Computed values

We ran r²SCAN on an O atom (bonded to 2 Ga and 2 Zn; to 1 Ga and 2 Zn without the defect; 3.75 Å from the defect) at an O vacancy (charge +2; the missing O was bonded to 1 Ga and 2 Zn; nearest metals Ga at 1.9 Å, Zn at 2.6 Å, Zn at 3.0 Å, Ga at 3.0 Å and Zn at 3.6 Å) in a-GaZnO (Ga:Zn = 1:2) (remark: such values missed their lab check; a learned potential made the glass) and found that its C_Q(¹⁷O) is 2.92 MHz and its asymmetry parameter η of the electric field gradient tensor is 0.83.
When the etch step (*GeH)(*Si)2Si(OH) + HBr(g) → (*GeH)(*Si)2SiBr + H2O(g) (HBr replacing OH) on dimerized Si₀.₅Ge₀.₅(100) with OH at the Si end and H at the Ge end of each dimer, on alternating sides of the row (attack on the 1.66 Å bond of Si, initial distances to O, Si, Si and Ge of 1.66, 2.35, 2.36 and 2.47 Å respectively, 1.22 nm² slab cell) is calculated with transition-state theory on r2SCAN+rVV10 (remark: this method missed its lab check on barriers; one random arrangement of the alloy), the log10 of the reaction rate per free site in s⁻¹ from the gas phase at 1 Torr and 25 °C is -3.2, the log10 of the reaction rate per free site in s⁻¹ from the gas phase at 1 Torr and 250 °C is -0.8, the log10 of the reaction rate per free site in s⁻¹ from the gas phase at 1 Torr and 600 °C is 0.5, the log10 of the rate constant in s⁻¹ for reaction from the adsorbed state at 25 °C is -0.1, the log10 of the rate constant in s⁻¹ for reaction from the adsorbed state at 250 °C is 5.3 and the log10 of the rate constant in s⁻¹ for reaction from the adsorbed state at 600 °C is 8.2.
When an O atom (in HO2; bonded to H and O; donating an H bond to S) of reacted O3 (split into HO2 (with H from the slab, on S) and HOS (with SH from the slab, on Zn)) on zinc-blende ZnS(110), with one H2S for each top Zn, a third of them split into SH and H (coverage 0.82 per nm²) is calculated with r2SCAN on r2SCAN+rVV10 geometries (remark: the surface is metastable, as it has a lower form; other products may be lower; less sure, as electrons probably drifted into a level that the hole pulls down), the Bader charge on core-ionised O, counting the hole's positive charge is -0.40 e and the adsorbate Bader electron gain in the core-hole state (overstates charge transfer) is 0.50.
When lithium on the aluminum site in ordered Sc₀.₁₂₅Al₀.₈₇₅N [Cm] (chemically ordered alloy, 2a site, 4 N neighbors, mean bond length 1.91 Å) is calculated with r2SCAN with HSE06 band edges + a polaron self-interaction correction (remark: a lower state may be missing; the host's gap may be too narrow), the charge-state transition level (2−/−) referenced to the VBM is 1.99 eV and the charge-state transition level (2−/−) under the CBM is 3.35 eV.
We ran TASK on interstitial O atom in the vicinity of the a-Al₂O₃/a-In₃GaZn₂O₈ interface (a-Al₂O₃ side, 5.6 Å from interface 1, nearest neighbors 1 Al and 1 O (q = 0), 3 Al (q = -2)) (remark: one site in one model; the defect moves or rebonds away from this site; its depth differs with its charge; the same calculation in HSE06 missed its lab check) and found that its spacing of the (q/q−1) and (q+1/q) charge transition levels, U_eff = ε(q/q−1) − ε(q+1/q), at q = -1 is 0.04 eV.
When an O atom (of a hydroxyl; neighbours In at 2.18 Å (which has 5 O), In at 2.26 Å (6 O), In at 2.26 Å (6 O); H at 1.032 Å; 1.03 Å from the defect) at interstitial H (charge +1; as a hydroxyl; nearest metals In at 2.4 Å, Zn at 2.5 Å, In at 2.6 Å, In at 2.7 Å and In at 3.0 Å) in amorphous indium gallium zinc oxide with an atomic ratio of In:Ga:Zn = 5:1:6 is calculated with LAK ΔSCF on r2SCAN geometries (remark: a learned potential made the glass; without the cell's charged background, about 0.2 eV higher per unit of positive charge), the O 1s chemical shift in binding energy, referenced to the average of all O sites in the defect-free film is 0.91 eV.
We ran HSE06 on r2SCAN geometries on an O atom (bonded to 3 In; 3.66 Å from the defect) at interstitial H (charge +1; as a hydroxyl; nearest metals In at 2.6 Å, In at 2.8 Å, In at 2.8 Å, Ga at 3.3 Å and In at 3.6 Å) in a-InGaO (In:Ga = 2:1) (remark: such values missed their lab check; a learned potential made the glass; the sign means little, as η is near 1) and found that its C_Q(¹⁷O) is 3.43 MHz.
When attack by H₂O₂, with retention of its O–O bond, that ruptures the Ta–O bond of a TaO(OH)₂-OTaO(OH)₂ cluster representing Ta₂O₅ in aqueous medium (3 additional explicit water molecules, 1 M etchant, pathway in which the metal first binds the incoming group) is calculated with ωB97M-V/C-PCM//B3LYP-D4 (remark: this method missed its lab check; the change with temperature is unreliable; the metal has fewer neighbors than in many solids, so may react far more easily than its film; the metal may hold too few waters; ωB97M-V's barriers on metals are below measured ones; forms with a further bridge, which can be much lower, were left out), the log10 of the Eyring rate constant per bond (s⁻¹) at 80 °C and 1 M etchant is -1.8.
We ran r2SCAN+rVV10 on the band of the Co-C stretch of C bonded to Co, O and three Ru (one mode per cell) at the reacting site after the step CoCp(CO)2 → Co(C5H5)(CO)* + CO* on clean (0001) surface of ruthenium (cell covering 1.0 square nanometres) (remark: the product may have lower forms) and found that its avg. bond length (stretching bonds) is 1.795 angstrom, its longitudinal Cartesian force constant between the bonded atoms is 10.8 eV/Å² and its contribution of the assigned motion to the band is 46 %.
We ran PBEsol on HSE06 geometries on silicon on the lanthanum site in hexagonal La₂O₃ [P-3m1] (charge 0, spin 1/2, about Cs symmetry, nucleus: O with 4 La at 2.33 to 2.44 Å, 2.44 Å from the atom with the most spin, mean of 2 alike) (remark: this charge is never the stable one; probably depends on the cell's size) and found that its ¹⁷O hyperfine coupling (A_xx + A_yy + A_zz)/3 is -0.22 MHz, its axial component of the ¹⁷O hyperfine tensor, (A∥ − A_iso)/2 is -3.22 MHz, its quadrupolar coupling constant χ of oxygen-17 is 0.86 MHz and its spin-up minus spin-down electron count in the atom's Voronoi cell is 0.068 electrons.
When aluminum on the zirconium site paired with gallium on the zirconium site in monoclinic ZrO₂ [P2₁/c] (defect charge of -2) is calculated with r²SCAN, the atoms-in-molecules (AIM) charge of one oxygen atom 1.2 Å from the defect's center is -1.42 e, the Bader charge on a single O atom at 2.1 Å from the defect centre, the lower of 2 distinct values there is -1.40 e, the q_Bader(O) for one atom 2.1 Å from the defect center (higher of 2 distinct values at this distance) is -1.29 e, the atoms-in-molecules (AIM) charge of one oxygen atom 2.4 Å from the defect's center is -1.29 e, the atoms-in-molecules (AIM) charge of one oxygen atom 2.7 Å from the defect's center is -1.34 e and the average Bader charge of 2 O atoms 2.9 Å from the defect center is -1.37 e.
When a C atom (bonded to 3 H and Al) of intact adsorbed AlMe2(OiPr) on clean m-HfO₂(-111) (θ = 0.76 nm⁻²) is calculated with r2SCAN on r2SCAN+rVV10 geometries, the net Bader charge of the carbon atom in the ground state is -0.71 e, the Bader charge on core-ionised C, counting the hole's positive charge is -1.35 e and the adsorbate Bader electron gain in the core-hole state (overstates charge transfer) is 0.11.
When wurtzite ZnO with Na on 8.33% of the cation sites and Y on 8.33% of the cation sites (stress-free, one quasi-random Zn40Na4Y4O48 cell, lowest unconstrained path found for polarization reversal in 48 formula units) is calculated with LDA (remark: not checked against measurements), the activation barrier for ferroelectric switching is 45.7 meV per formula unit.
When the gas-phase protolysis SiH2I2 + HN(CH3)2 → SiH2IN(CH3)2 + HI is calculated with collision-limit rate theory on r2SCAN-D4//ωB97X-D3(BJ) (remark: the same calculation in ωB97M-V missed its lab check on rates; no saddle was found, and the real rate may be far lower), the log10 of an upper limit on the rate constant (cm³ molecule⁻¹ s⁻¹) at 100 °C in the high-pressure limit is -11.4, the log10 of an upper limit on the rate constant (cm³ molecule⁻¹ s⁻¹) at 200 °C in the high-pressure limit is -11.2, the log10 of an upper limit on the rate constant (cm³ molecule⁻¹ s⁻¹) at 300 °C in the high-pressure limit is -11.1 and the log10 of an upper limit on the rate constant (cm³ molecule⁻¹ s⁻¹) at 400 °C in the high-pressure limit is -11.0.
We ran r²SCAN on Ag3 Sn1 [Pmmn] (D0a, b < c < a, uniaxial tension along [100], other stresses relaxed) and found that its ε_trans (⊥ load, ⊥ [010]) at ε_axial = +1% is -0.4 %, its ε_trans (⊥ load, ⊥ [010]) at ε_axial = +2.5% is -1.0 %, its ε_trans (⊥ load, ⊥ [010]) at ε_axial = +5% is -2.3 %, its ε_trans (⊥ load, ⊥ [010]) at ε_axial = +7.5% is -3.8 %, its ε_trans (⊥ load, ⊥ [010]) at ε_axial = +8.8% is -4.3 % and its ε_trans (⊥ load, ⊥ [010]) at ε_axial = +9.3% is -4.6 %.
When the transition state for the gas-phase protolysis reaction InCl₂I + HI → InClI₂ + HCl (along the singlet reaction coordinate) is calculated with ωB97X-D3(BJ), the breaking indium–chlorine bond distance is 2.45 angstrom, the In–Cl Mayer BO (bond being broken) is 0.67, the breaking hydrogen–iodine bond distance is 1.78 angstrom, the H–I Mayer BO (bond being broken) is 0.63, the distance between the In and I atoms of the bond being made is 2.82 angstrom and the Mayer bond order between the bond-forming In and I atoms is 0.58.